DFT results

anatase (titanium(IV) oxide), V$_{Ti}$, charge state -4 by DFT-r2SCAN (remark: such values missed their lab check, which had only other elements) => ΔE$_{B}$(Ti 2p) relative to the perfect crystal (initial state, mean of 4 atoms 2.9 Å from the defect centre) -0.90 eV, ΔE$_{B}$(Ti 2p) relative to the perfect crystal (initial state, mean of 4 atoms 3.7 Å from the defect centre) -0.66 eV